Simulation summary

HSE06 ΔSCF on r²SCAN+rVV10 geometries run on (101) surface of α-cristobalite SiO₂ with a single-silanol density of 4.9 nm⁻², surface O atom (bonded to Si, and to Hf of the adsorbate; 0.3 Å below the adsorbate-free surface's top heavy atom) beside the adsorbed product of the step O-HfCl3* + HCOOH → O-HfCl2(O2CH)* + HCl (earlier: HfCl4 binds at O-H and loses Cl as HCl), 0.61 nm⁻² coverage (remark: its lab check passed, but had no case like this; the product may have lower forms) finished: O 1s core ionization energy (relative to the vacuum level of the surface with no adsorbate, calibrated using one experimental peak) = 537.15 eV, O 1s core-level shift with respect to the substrate line = -0.80 eV